Simulation summary

| crystal | symmetry | method | result | measured |
|---|---|---|---|---|
| Hf2CoPt | Cmcm, no. 63 | r2SCAN meta-GGA | max. atomic-sphere spin moment m_s 1.55 Bohr magnetons | - |
| CsAgRhF6 | P312 | r2SCAN meta-GGA | conduction-band effective mass 41.00 mₑ | - |
| Zn2In2Sn | P2/m | r2SCAN meta-GGA | tin 5s occupation number per atom 1.6; Sn 5s-band center vs. E_F (occupied states) -6.88 eV; tin 5p occupation number per atom 2.7; Sn 5p-band center vs. E_F (occupied states) -3.09 eV | - |
| Tl2TbHoSe4 | P2/m, no. 10 | r²SCAN+rVV10 | hole effective mass perpendicular to the ab plane 0.16 mₑ; hole effective mass along the b axis 0.44 mₑ; m_h* along a 0.44 mₑ | - |
| orpiment (As2S3) | - | GW (G0W0 from r²SCAN) | calculated band gap 3.0 eV | band gap = 2.5 eV (monoclinic) |
| BaPdAuGaSn | P4/nmm, no. 129 | r2SCAN meta-GGA | gallium 4s occupation number per atom 1.5; Ga 4s-band center vs. E_F (occupied states) -5.97 eV; gallium 4p occupation number per atom 2.4; Ga 4p-band center vs. E_F (occupied states) -2.83 eV; tin 5s occupation number per atom 1.6; Sn 5s-band center vs. E_F (occupied states) -7.42 eV | - |
| YbRhIn5 | P4/mmm | r2SCAN meta-GGA | ρλ product along the least favorable axis 22.5 ×10⁻¹⁶ Ω m² | - |
| Sc4Ir3Pt | R-3m, no. 166 | r2SCAN meta-GGA | volume 17 Å³/atom | - |